Computed values

We ran AFQMC on cohesion (with the RPA's size correction) on cubic CaF2 and found that its auxiliary-field QMC cohesive energy E_coh is 5.45 eV atom⁻¹ and its proportion of the cohesion energy arising from correlation effects is 23 %. In the lab, CaF2 (Fm-3m) shows a cohesive energy of 374 kcal/mol, or 5.41 eV per atom.
When trigonal BaZn2P2O8 (space group P321, #150) (treated as non-magnetic) is calculated with DFT-r2SCAN, the mass per unit volume is 3.85 g/cm^3 and the atomisation energy per atom is 5.15 eV atom⁻¹.
We ran DFT-PBE on alpha-cristobalite GaPO4 and found that its heat of formation is -2.10 eV atom⁻¹. In the lab, GaPO4 (trigonal, P3121) shows a formation enthalpy of -1413 kJ/mol, or -2.441 eV/atom.
When tetragonal UOS (space group P4/nmm, #129) is calculated with DFT-r2SCAN, the mass per unit volume is 9.52 g/cm^3 and the atomisation energy per atom is 6.58 eV atom⁻¹. In experiments on it, the density is 9.644 g/cm³ (tetragonal).
When rhombohedral PtBa2 (space group R-3m, #166) is calculated with r²SCAN+rVV10, the average volume per atom is 44.4 Å³ per atom.
We ran r²SCAN+rVV10 on orthorhombic CdHg4O5 (space group Ama2, #40) and found that its mass per unit volume is 10.63 g/cm^3, its ΔE vs. competing phases is 19 meV atom⁻¹ and its atomisation energy per atom is 2.46 eV atom⁻¹.
When cubic SnHgCa2 (space group Fm-3m, #225) is calculated with DFT-r2SCAN, the heat of formation is -0.73 eV atom⁻¹.
We ran DFT-r2SCAN on monoclinic Ca2H13B3 (space group Pm, #6) and found that its mass per unit volume is 1.21 g/cm^3, its ΔE vs. competing phases is 58 meV atom⁻¹ and its atomisation energy per atom is 3.32 eV atom⁻¹.